Computed values

surface-hydroxylated m-HfO2(-111) (2.3 OH_t and 2.3 OH_br per nm²), surface Hf atom (bonded to 6 O, and to N of the adsorbate; 1.8 Å below the adsorbate-free surface's top heavy atom; one of 2 alike) beside the adsorbed product of the step O-H* + Hf(NEtMe)4 → O-Hf(NEtMe)3* + HNEtMe, coverage 0.76 per nm² / r²SCAN ΔSCF on r²SCAN+rVV10 geometries (remark: its lab check passed, but had no case like this; the product may have lower forms; less sure for a transition metal in a compound) / Hf 4f7/2 binding energy shift relative to the substrate peak -0.04 eV / initial-state Hf 4f7/2 chemical shift referenced to the substrate signal -0.01 eV / final-state contribution to the Hf 4f7/2 core-level shift relative to the substrate peak -0.03 eV
(101) surface of α-cristobalite SiO2 with a single-silanol density of 4.9 nm⁻², Hf atom (in C6H16HfN2; bonded to 2 N, and to 2 O of the surface) of the adsorbed product of the step O-H* + O-Hf(NEtMe)3* → (O)2Hf(NEtMe)2* + HNEtMe (earlier: Hf(NEtMe)4 binds at O-H and loses NEtMe as HNEtMe), coverage 0.61 per nm² / PBEsol ΔSCF on r²SCAN+rVV10 geometries (remark: not checked against measurements; the product may have lower forms; less sure for a transition metal in a compound) / shift in Hf 4f7/2 binding energy from that of Hf with 4 N nearest neighbours in Hf(NEtMe)4 vapour 1.60 eV